| crystal | system | theory | remark | ⟨φ⟩_5 − ⟨φ⟩_4 (layer averages of the electrostatic potential at the atoms, numbered from the lowest layer) [mV] | upward e⁻ transfer (layer 4 → layer 5) [×10¹² cm⁻²] |
|---|---|---|---|---|---|
| 5-layer stack of BN in Ab Ba Ac Ca Ac stacking | stacking listed bottom to top, anions in uppercase | r²SCAN+rVV10 | not checked against measurements | -26.1 | 0.17 |
| 5-layer stack of H-MoTe2 in AbA CaC AbA CaC AbA stacking | stacking listed bottom to top, anions in uppercase | r²SCAN+rVV10 | not checked against measurements | -54.9 | 1.64 |
| 5-layer stack of MoS2 in AbA BcB CaC BcB AbA stacking | stacking listed bottom to top, anions in uppercase | r²SCAN+rVV10 | not checked against measurements | 46.9 | -1.68 |
| 5-layer stack of WSe2 in AbA BaB CbC BcB CbC stacking | stacking listed bottom to top, anions in uppercase | r²SCAN+rVV10 | not checked against measurements | -7.2 | 0.10 |
| 5-layer stack of GaS in AbbA BccB CaaC AbbA BccB stacking | stacking listed bottom to top, anions in uppercase | r²SCAN+rVV10 | not checked against measurements | -16.6 | 0.53 |
| 5-layer stack of InSe in AbbA BccB AbbA BccB AbbA stacking | stacking listed bottom to top, anions in uppercase | r²SCAN+rVV10 | not checked against measurements | -12.1 | -0.22 |
| 5-layer stack of WS2 in AbA BcB CbC AcA CbC stacking | stacking listed bottom to top, anions in uppercase | r²SCAN+rVV10 | not checked against measurements | -60.6 | 1.74 |
| van der Waals stack of 5 MoSe2 monolayers arranged as AbA CaC AbA CaC AbA | stacking listed bottom to top, anions in uppercase | r²SCAN+rVV10 | not checked against measurements | -53.9 | 1.58 |